Calculated properties

At the level of a mean-field microkinetic model on optB88-vdW//rev-vdW-DF2 (worse than guessing on published processes), thermal ALD of Ru on Ru(10-15) from Ru(chd)(CO)3, then HCOOH (doses: 10 Pa for 2 s then 100 Pa for 10 s, with 5 s purges, chd: 1,3-cyclohexadiene) (remark: this model missed its lab check; every site acts as a step edge in the model; the precursor already loosens a ligand as it lands; the model has no sink for the precursor's carbon, so any that stays limits growth; no sign that the precursor is stable) shows an atomic layer deposition window, upper temperature (scanned 50–400 °C) of 50 °C.